Simulation summary

GGA-PBE predicts that an Al<sub>Fe</sub> center in NiCoFe (I4mm) (1 of 9 replaced) has a DOS near E<sub>F</sub> (about ±0.4 eV) of 1.073 states/eV per atom, a spin polarization ratio near the Fermi energy of -59.34 %, a total spin moment m<sub>s</sub> of the cell of 40.31 μB and a largest local spin magnetic moment μ<sub>spin</sub> of 2.596 μB.
GGA-PBE gives C15 Zn<sub>2</sub>Zr (Fd-3m) (remark: doubtful) a DOS near E<sub>F</sub> (about ±0.4 eV) of 0.971 states/eV per atom.
GGA-PBE predicts that Ga substituting for Ge in Pt2GeSi (Pmn21) (1 in 8) has a DOS near E<sub>F</sub> (about ±0.4 eV) of 0.248 states/eV per atom.
GGA-PBE predicts that MoCo<sub>6</sub>Si<sub>6</sub> (P6/mmm) has a DOS near E<sub>F</sub> (about ±0.4 eV) of 0.661 states/eV per atom, a Voigt–Reuss–Hill shear modulus of 137.5 GPa, a Hill-averaged Young's modulus of 341.0 GPa, a single-crystal elastic constant C11 of 386.4 GPa, a single-crystal elastic constant C12 of 113.5 GPa and a single-crystal elastic constant C13 of 118.9 GPa.
WC gives a Zr<sub>Nb</sub> center (site 1 of 4) in ordered Ta<sub>0.2</sub>Nb<sub>0.8</sub>N (Amm2) (25% Zr-doped) a DOS near E<sub>F</sub> (about ±0.4 eV) of 0.288 states/eV per atom.
r²SCAN+rVV10 predicts that CrTiB (P-62m) has a DOS near E<sub>F</sub> (about ±0.4 eV) of 0.590 states/eV per atom, a spin polarization ratio near the Fermi energy of -3.84 % and a largest local spin magnetic moment μ<sub>spin</sub> of 1.742 μB.
GGA-PBE predicts that NbTaTi<sub>2</sub>Sr<sub>4</sub>O<sub>12</sub> (I4/mmm) has a DOS near E<sub>F</sub> (about ±0.4 eV) of 0.204 states/eV per atom.
optB88-vdW gives NiPtSi<sub>2</sub> (P4mm) a DOS near E<sub>F</sub> (about ±0.4 eV) of 0.258 states/eV per atom.
GGA-PBEsol gives a Sn<sub>Al</sub> center (site 1 of 4) in Al<sub>5</sub>Ti<sub>3</sub> (Pmmm) (1 of 20 replaced) a DOS near E<sub>F</sub> (about ±0.4 eV) of 0.590 states/eV per atom.
r²SCAN predicts that TiZr<sub>2</sub>HfSi<sub>8</sub> (Cm) has a DOS near E<sub>F</sub> (about ±0.4 eV) of 0.237 states/eV per atom.
GGA-PBE predicts that NiCo<sub>6</sub>Fe<sub>7</sub> (P2/m) has a DOS near E<sub>F</sub> (about ±0.4 eV) of 0.810 states/eV per atom, a spin polarization ratio near the Fermi energy of -61.63 % and a largest local spin magnetic moment μ<sub>spin</sub> of 2.818 μB.
RPBE predicts that a Fe<sub>Cu</sub> center (next to 2 Al and 10 Cu) in Al<sub>3</sub>Cu<sub>5</sub> (C2/m) (1 of 15 replaced) has a DOS near E<sub>F</sub> (about ±0.4 eV) of 0.363 states/eV per atom, a spin polarization ratio near the Fermi energy of -17.27 %, a total spin moment m<sub>s</sub> of the cell of 2.453 μB and a largest local spin magnetic moment μ<sub>spin</sub> of 2.326 μB.
GGA-PBE gives Ir2Si3 (P-3m1) a DOS near E<sub>F</sub> (about ±0.4 eV) of 0.242 states/eV per atom.
r²SCAN gives a Ga<sub>Co</sub> center in PtCo<sub>3</sub>GeSi<sub>3</sub> (R3) (8.33% Ga-doped) a DOS near E<sub>F</sub> (about ±0.4 eV) of 0.420 states/eV per atom.
r²SCAN+D3(BJ)+SOC predicts that WNbS<sub>3</sub>Se (P3m1) (remark: doubtful) has a DOS near E<sub>F</sub> (about ±0.4 eV) of 0.376 states/eV per atom.
rev-vdW-DF2 gives a Si<sub>C</sub> center in MAX-phase Ti<sub>2</sub>CGe (25% Si-doped) a DOS near E<sub>F</sub> (about ±0.4 eV) of 0.553 states/eV per atom.
RPBE predicts that an O<sub>i</sub><sup>0</sup> center in Ti<sub>7</sub>WN<sub>8</sub> (P-3m1) (32-atom supercell) has a DOS near E<sub>F</sub> (about ±0.4 eV) of 0.451 states/eV per atom.
WC predicts that SnCuMg<sub>6</sub> (Amm2) has a DOS near E<sub>F</sub> (about ±0.4 eV) of 0.394 states/eV per atom.
GGA-PBE predicts that Zr3Ta3Al2C4 (P-3m1) has a DOS near E<sub>F</sub> (about ±0.4 eV) of 0.312 states/eV per atom.
r²SCAN gives ordered MnS<sub>0.5</sub>Se<sub>0.5</sub> (C2/m) (biaxial ε<sub>∥</sub> = +3.6% in (11-20) ∥ {110}_cubic) (remark: not the ground state) a DOS near E<sub>F</sub> (about ±0.4 eV) of 0.292 states/eV per atom, a spin polarization ratio near the Fermi energy of 13.04 % and a largest local spin magnetic moment μ<sub>spin</sub> of 4.265 μB.
GGA-PBE gives a V<sub>S</sub><sup>0</sup> center in dihafnium sulfide (P6<sub>3</sub>/mmc) (24-atom supercell) a DOS near E<sub>F</sub> (about ±0.4 eV) of 0.479 states/eV per atom.
GGA-PBE gives a neutral Li vacancy in LiYAlSi2 (Imm2) (35-atom cell) a DOS near E<sub>F</sub> (about ±0.4 eV) of 0.485 states/eV per atom.
MS2 predicts that CrAlMo<sub>4</sub>N<sub>6</sub> (R3) has a DOS near E<sub>F</sub> (about ±0.4 eV) of 0.394 states/eV per atom.
GFN1-xTB (tight binding) gives TaMo3Se8 (P-6m2) a DOS near E<sub>F</sub> (about ±0.4 eV) of 0.287 states/eV per atom.